DFT results

[rVV10] MoBr3 in Pmmn, Se substituting for Br (site 1 of 4), 1 in 24: calculated widest band gap in the vicinity of the Fermi level = 0.453 eV, calculated highest occupied to lowest unoccupied eigenvalue gap = 0.453 eV
[DFT-HSE06] Fe5Si3 in P63/mcm, Li substituting for Si, 1 in 12: energy of substitution = 0.92 eV
[DFT-HSE06] Mg2Sc6O in Fm-3m: N(E) within ~0.4 eV of E_F = 0.722 states/eV per atom
[DFT (LDA)] rutile GeO2 in P42/mnm, (100) surface, 4.4 Å film: conduction band minimum below the vacuum level = 6.26 eV
[r2SCAN+SOC] Y3GaSi3 in Imm2, No. 44, (100) surface plane, slab thickness = 9.7 Å: calculated energy gap = 0.00 eV
[optPBE-vdW] NiNbO4 in C2/m, No. 12, (001) surface plane, slab thickness = 12.2 Å (remark: doubtful: it includes the strain energy of another functional's geometry): specific surface energy = 0.70 J/m^2
[r2SCAN+SOC] Ta4AlS8 in F-43m, No. 216: formation enthalpy = -1.24 eV per atom
[mBEEF] zinc-blende GaN, Se_Ga, 1/16 substitution: total spin moment per cell = 1 Bohr magnetons, maximum site-projected spin moment = 0.401 Bohr magnetons
[DFT (LDA)] BaPt4Pd8 in C2/m, No. 12: N(E) within ~0.4 eV of E_F = 1.268 states/eV per atom
[SevenNet-0 (machine-learned potential)] YMo2Si2C in P4/mmm, No. 123, Y_i^0, 48-atom supercell, elemental reference states: defect formation enthalpy ΔH_f = 2.78 eV
[DFT-HSE06] orthorhombic MgGeN2 in Pna21, No. 33, Sn_Ge, 1/8 substitution: cell parameter a = 5.546 Å, unit-cell edge length b = 6.631 Å, lattice parameter c = 5.202 Å, ⟨d⟩ from the doped site to its 4 NNs = 2.033 Å, per-atom volume change ΔV/V_0 = 2.225 %
[PBEsol+D3(BJ)] Cs2KLi3Se3O12 in Imm2 (remark: doubtful: it includes the strain energy of another functional's geometry): formation enthalpy = -1.49 eV per atom
[r2SCAN+SOC] YInGaN3 in P21, No. 4, (001) surface plane, slab thickness = 10.6 Å: VBM depth below vacuum = 3.79 eV
[PBEsol+DMFT] Sc2Pt9Ni in P4/mmm, Au substituting for Pt (site 1 of 4), 1 in 18: largest paramagnetic-state d-shell local moment at long times = 0.497 Bohr magnetons, maximum equal-time d-shell moment = 1.068 Bohr magnetons
[HISS] PdAu6 in P4/mmm, No. 123, Pd_i^0, simulation box of 28 atoms: N(E) within ~0.4 eV of E_F = 0.220 states/eV per atom
[DFT-PBEsol] VNi5 in Cmmm, No. 65, (100) surface plane, slab thickness = 5.2 Å: work function φ = 4.85 eV
[DFT-PBEsol] ilmenite-type ZnGeO3 in R-3, (10-11) surface, 12.4 Å film: conduction band minimum below the vacuum level = 5.41 eV
[vdW-DF-cx] B2 TiRu, Pb_Ru, 6.25% Pb substitution: N(E) within ~0.4 eV of E_F = 0.460 states/eV per atom
[vdW-DF-C09] TiNi4Cu in F-43m, No. 216, Ag_Cu, 1/4 substitution: N(E) within ~0.4 eV of E_F = 0.761 states/eV per atom
[SevenNet-0 (machine-learned potential)] ZrAg4 in Immm, No. 71: formation enthalpy = 0.00 eV per atom
[DFT-r2SCAN] Ca2MnBiO6 in C2/m, (010) surface, 5.6 Å film (remark: not the ground state): maximum site-projected spin moment = 1.747 Bohr magnetons
[r2SCAN50] Y6IrO12 in R-3, No. 148, Lu_Y, 1/12 substitution (remark: doubtful): calculated widest band gap in the vicinity of the Fermi level = 5.681 eV
[DFT-PBEsol] Cu3FeSe4 in P-43m, No. 215: N(E) within ~0.4 eV of E_F = 0.450 states/eV per atom, maximum site-projected spin moment = 2.639 Bohr magnetons
[DFT (LDA)] MgLa2P2, (100)-cut slab, thickness ≈ 12 Å, indices referred to the ordered cell: N(E) within ~0.2 eV of E_F = 0.450 states/eV per atom
[PET-OMat-S (machine-learned potential)] NiSiSe in Pca21, No. 29, (100) surface plane, slab thickness = 8.5 Å: specific surface energy = 0.72 J/m^2
[DFT-PBEsol] Hf4Co2CuRh in P4/mmm, No. 123: total magnetic moment per atom = 0.08 μB per atom
[DFT-r2SCAN] Zr3Pd2In in P4/mmm, (110) surface, 4.4 Å film: N(E) within ~0.2 eV of E_F = 1.337 states/eV per atom
[DFT (LDA)] 1T-TiS2, Rh_Ti, 1/9 substitution: calculated highest occupied to lowest unoccupied eigenvalue gap = 0.000 eV
[DFT-PBEsol] In3NAsSb in Cm, No. 8, (010) surface plane, slab thickness = 6.1 Å: specific surface energy = 0.54 J/m^2
[WC] YGaSe2 in R-3m, No. 166, (11-20) surface plane, slab thickness = 4.0 Å: conduction band minimum below the vacuum level = 3.10 eV
[HSE12s] Co2Ge3O8 in C2/m, No. 12 (remark: doubtful): hole effective mass m_h* harmonically averaged over directions = 2.287 mₑ
[DFT-PBEsol] LiZn3Sc8Ni4 in I4/mmm: average volume per atom = 16.8 A^3/atom